DFT results

phonons alone in PBEsol, at 300 K predicts that orthorhombic TiVB₂ (#38) has an electron mean free path λ (300 K) of 8.5 nm. phonons alone in PBEsol, at 300 K predicts that orthorhombic YAlSi (#63) has an electron mean free path λ (300 K) of 12.4 nm. phonons alone in PBEsol, at 300 K predicts that Au4Be3 (I4/mmm) has an electron mean free path λ (300 K) of 9.7 nm. phonons alone in PBEsol, at 300 K gives trigonal K₂YO₂ (#164) an electron mean free path λ (300 K) of 117.9 nm. phonons alone in PBEsol, at 300 K gives hexagonal DyZnGa (#186) an electron mean free path λ (300 K) of 24.1 nm. phonons alone in r2SCAN, at 300 K predicts that tetragonal CaNiCuP₂ (#129) has an electron mean free path λ (300 K) of 10.4 nm. the Boltzmann equation for a metal (on r2SCAN's electron-phonon coupling, with PBEsol's spin-orbit correction) predicts that YTh3C2As2 (R3m) has an electron mean free path λ (300 K) of 3.6 nm, an intrinsic (phonon-limited) resistivity ρ at room temperature of 112.92 μΩ-cm, an electrical resistivity of a square nanowire 8 nm wide at room temperature (r2SCAN, with any SOC correction) of 105.4 μΩ-cm, a Drude relaxation time at room temperature (r2SCAN, with any spin-orbit correction) of 6.9 fs, a resistivity along the most resistive direction divided by that along the least resistive (r²SCAN, any spin-orbit correction included) of 6.99 and a r2SCAN electron-phonon resistivity at room temperature in the lowest-resistivity direction, including any SOC correction of 80.67 μΩ-cm. phonons alone in PBEsol, at 300 K gives rhombohedral Na₂TaWO₆ (#148) an electron mean free path λ (300 K) of 18.1 nm. phonons alone in PBEsol, at 300 K predicts that WC-type niobium nitride has an electron mean free path λ (300 K) of 20.4 nm. phonons alone in PBEsol, at 300 K predicts that rock-salt hafnium nitride has an electron mean free path λ (300 K) of 6.1 nm. phonons alone in PBEsol, at 300 K gives rhombohedral In₇SnO₁₂ (#148) an electron mean free path λ (300 K) of 52.8 nm. phonons alone in PBEsol, at 300 K predicts that hexagonal ScBeSi (#194) has an electron mean free path λ (300 K) of 7.4 nm. phonons alone in PBEsol, at 300 K predicts that rhombohedral Ca₂N (dicalcium nitride) (#166) has an electron mean free path λ (300 K) of 29.5 nm. phonons alone in PBEsol, at 300 K gives monoclinic Zr₅AlSi₂N (#15) an electron mean free path λ (300 K) of 3.0 nm. phonons alone in PBEsol, at 300 K predicts that tetragonal SrCu₉Au₄ (#140) has an electron mean free path λ (300 K) of 19.0 nm. phonons alone in PBEsol, at 300 K predicts that monoclinic Ti₄Be₅Si₃ (#10) has an electron mean free path λ (300 K) of 10.5 nm.